| crystal | space group | system | theory | remark | W magnetic moment [μB] |
|---|---|---|---|---|---|
| copper | Fm-3m | W impurity on the (100) surface, stepped (9 -1 1) surface without reconstruction, 11.4 Å terraces, steps parallel to [011], one step-edge Cu replaced by W every 7.6 Å along the step | RPBE on rescaled PBEsol geometries | relaxed with another moment than this method's | 1.8 |